Q: What does rMS-RPBEl give for a neutral Sn-on-Bi antisite (site 1 of 2) in In12SnBi3 [P4/mmm] (32-atom cell) (remark: doubtful)?
A: The mean density of states in a window of roughly ±0.4 eV centred on EF is 0.457 states/eV per atom.

Task: estimate the DFT (PBEsol) result for Sr2MgAg3Bi4 [P-4m2].
Answer: mean density of states in a window of roughly ±0.4 eV centred on EF 0.185 states/eV per atom

Q: What does r2SCAN meta-GGA give for Pt_Co in CoAg2Al2 [R3m] (1 in 7)?
A: The mean density of states in a window of roughly ±0.4 eV centred on EF is 0.381 states/eV per atom, the spin polarization around the Fermi energy is -17.13 %, the total spin magnetic moment of the cell is 10.24 μ_B and the largest on-site spin moment is 1.764 μ_B.

Task: estimate the rev-vdW-DF2 result for WCrFe [Imma].
Answer: mean density of states in a window of roughly ±0.4 eV centred on EF 1.173 states/eV per atom

Task: estimate the HSE06 hybrid DFT result for F_N (site 2 of 2) in Zr4AuN3 [P6_3/mmc] (1 in 18).
Answer: mean density of states in a window of roughly ±0.4 eV centred on EF 0.313 states/eV per atom

Task: estimate the vdW-DF3-opt2 result for Ba_Ca in CaNi3Al2 [P6/mmm] (1 in 6).
Answer: mean density of states in a window of roughly ±0.4 eV centred on EF 0.454 states/eV per atom

Task: estimate the DFT (PBEsol) result for Ca_Mg in Mg2TiIn3S8 [R-3m] (1 in 4).
Answer: mean density of states in a window of roughly ±0.4 eV centred on EF 0.287 states/eV per atom, spin polarization around the Fermi energy 65.25 %, total spin magnetic moment of the cell 1.983 μ_B and largest on-site spin moment 0.697 μ_B

Task: estimate the DFT (PBEsol) result for a vanadium-on-Ta substitution (site 2 of 2) in Ta2NbWSi8 [P2/m] (1 in 8).
Answer: mean density of states in a window of roughly ±0.4 eV centred on EF 0.253 states/eV per atom

Task: estimate the DFT (PBEsol) result for Mo_Co in Co2AlSi2 [P-3m1] (16.7% Mo).
Answer: mean density of states in a window of roughly ±0.4 eV centred on EF 0.523 states/eV per atom

Q: What does DFT (PBEsol) give for neutral V_La in LaZrGe [P4/nmm] (24-atom cell)?
A: The mean density of states in a window of roughly ±0.4 eV centred on EF is 1.163 states/eV per atom.

Task: estimate the r2SCAN+SOC result for Sn_Ga (next to 6 Mg and 3 Sc) in MgScGa [P31m] (1 in 9).
Answer: mean density of states in a window of roughly ±0.4 eV centred on EF 0.507 states/eV per atom

Task: estimate the DFT (PBEsol) result for Tl_In (4-fold site) in Sr2Zn4In3Ge [C222] (1 in 9).
Answer: mean density of states in a window of roughly ±0.4 eV centred on EF 0.380 states/eV per atom

Task: estimate the SCAN+rVV10 result for Ag2Cu2Al [P3m1].
Answer: mean density of states in a window of roughly ±0.4 eV centred on EF 0.262 states/eV per atom

Task: estimate the BEEF-vdW result for neutral In_Ba in Ba2Ag4InSn3 [P-4m2] (30-atom cell).
Answer: mean density of states in a window of roughly ±0.4 eV centred on EF 0.511 states/eV per atom

Q: What does r2SCAN+rVV10 give for neutral V_Co (site 3 of 3) in La2Co3NiSi4 [P-4m2] (30-atom cell)?
A: The mean density of states in a window of roughly ±0.4 eV centred on EF is 0.617 states/eV per atom, the spin polarization around the Fermi energy is 16.65 %, the total spin magnetic moment of the cell is 7.334 μ_B and the largest on-site spin moment is 1.208 μ_B.

Q: What does r2SCAN meta-GGA give for NiMoB [P4/nbm]?
A: The mean density of states in a window of roughly ±0.4 eV centred on EF is 0.712 states/eV per atom.